Computed values

MgS₈Ti₄ [R3̄m, No. 166], Se-on-S substitution (4-fold site), 12.5% Se doping by PBEsol => DOS near E_F (about ±0.4 eV) 0.457 states/eV per atom
SrMgTiPt2 [I-4m2], (100) surface, 4.3 Å film by r2SCAN+SOC => DOS near E_F (about ±0.2 eV) 0.992 states/eV per atom
Pd₉PtSn₂ [P4/mmm, No. 123], In-on-Sn substitution, 1-in-4 replacement by r2SCAN => substitution energy E_sub -0.06 eV
ordered GaAs₀.₈Sb₀.₂ (100) surface [I4̄, No. 82], d_slab = 18.2 Å by PBEsol => ionization potential 4.75 eV
CaO₃Sr₂ [P3̄m1, No. 164], Rb-on-Sr substitution, 1-in-8 replacement by r2SCAN => net spin magnetisation per cell 1 μ_B, largest atomic spin magnetic moment 0.141 μ_B
CoFe₂MnNi₂ (110) surface [P4/mmm, No. 123], d_slab = 5.2 Å by LDA => DOS near E_F (about ±0.2 eV) 1.163 states/eV per atom, spin polarisation near the Fermi level -34.97 %, largest atomic spin magnetic moment 3.983 μ_B
Ag₂AuIn₂Pd₂ (100) surface [C2/m, No. 12], d_slab = 9.1 Å by HSE06 (remark: doubtful: it includes the strain energy of another functional's geometry) => surface energy γ 0.97 J m⁻²
AgIn₅ [P4/mmm, No. 123] by HISS => DOS near E_F (about ±0.2 eV) 0.395 states/eV per atom
C₄NbTa₂Ti [P4/mmm, No. 123] by HSE06 (remark: doubtful: it includes the strain energy of another functional's geometry) => formation energy per atom -0.83 eV/atom
BaFeLa₂S₅ [I4/mcm, No. 140], neutral La vacancy defect, 36-site supercell, all Δμ = 0 relative to the elemental phases by r2SCAN+rVV10 => formation energy E_f 5.75 eV
SnGeSeTe [R3m], (010) surface, 6.3 Å film by HISS => CBM depth below vacuum 4.12 eV
AuInSr (100) surface [Pnma, No. 62], d_slab = 11.5 Å by PBEsol => surface energy γ 0.90 J m⁻²
Co₃Ni₂Pt (100) surface [C2/m, No. 12], d_slab = 11.4 Å by HSE12s (remark: doubtful: the run may have ended in a false, metastable or unconverged electronic or spin state) => largest atomic spin magnetic moment 2.530 μ_B
Al₃CuTi₂ [P6₃/mmc, No. 194] by r2SCAN => DOS near E_F (about ±0.4 eV) 0.531 states/eV per atom, spin polarisation near the Fermi level -32.08 %, largest atomic spin magnetic moment 0.743 μ_B
SrCa4Au2 [P21/m], (100) surface, 7.6 Å film by r2SCAN => nearest-neighbor distance averaged over all atoms 3.032 Å, vertical distance between the film's topmost and bottommost nuclei 5.538 Å, separation of the closest pair of atoms 2.966 Å
LaY2Sc2, (101) film, about 12 Å thick (on the ordered crystal's own axes), with Zr for the outermost Sc by HSE06 => DOS near E_F (about ±0.2 eV) 0.967 states/eV per atom